Simulation summary

At the LAK ΔSCF on r2SCAN geometries level, the O atom (of those within 4 Å) whose 1s level changes most at an O vacancy holding one H (charge -1; with two electrons trapped on metals) in a-InGaO (In:Ga = 1:5) (remark: not checked against measurements; a learned potential made the glass; some sites may ionize in a larger cell; some sites aren't minima in HSE06; some sites include a lasting rearrangement of the glass; most sites are probably less stable than at charge +1) shows an O 1s ΔBE spread (1σ over 29 sites) of 0.52 eV.